Simulation summary

Task: estimate the DFT-PBE result for AsBeLi [P4/nmm, #129].
Answer: heat of formation -0.49 eV/atom

Q: What does optB88-vdW give for Cs2TiBrICl4 [I4mm]?
A: The heat of formation is -2.05 eV/atom.

Experiment gives HfN (Fm-3m) a formation enthalpy of -88.2 kcal/mol (B1, 298 K).
Q: What does DFT-PBE give for rock-salt HfN [Fm-3m]?
A: The heat of formation is -1.68 eV/atom.

Q: What does DFT-PBEsol give for Mo<sub>2</sub>TaW<sub>2</sub>Y [Imm2, #44]?
A: The heat of formation is 0.10 eV/atom.

Task: estimate the PET-OMAD-S (machine-learned potential) result for Cu4BiSb3S8 [Pm].
Answer: heat of formation -0.30 eV/atom

Task: estimate the MS2 result for In6As5P [Cm] (remark: doubtful: it includes the strain energy of another functional's geometry).
Answer: heat of formation -0.21 eV/atom

Task: estimate the TPSS result for a sheet of BiSbSe2Te [R3m] (1 layer) (remark: doubtful: it includes the strain energy of another functional's geometry).
Answer: heat of formation -0.26 eV/atom

Q: What does DFT-PBE give for Ni<sub>2</sub>PdPtSi<sub>4</sub> [Pm, #6] (remark: doubtful: it includes the strain energy of another functional's geometry)?
A: The heat of formation is -0.54 eV/atom.

Task: estimate the DFT-PBEsol result for Hf<sub>2</sub>O<sub>8</sub>SiTi [Imm2, #44].
Answer: heat of formation -3.20 eV/atom

Task: estimate the DFT-PBE result for MnO<sub>4</sub>Ru [Cmmm, #65] (remark: doubtful).
Answer: heat of formation -1.34 eV/atom

Q: What does SevenNet-l3i5 (machine-learned potential) give for BiLi<sub>5</sub> [R32, #155]?
A: The heat of formation is -0.32 eV/atom.

Task: estimate the DFT-PBEsol result for Ga3Al3As5N [P31m].
Answer: heat of formation -0.43 eV/atom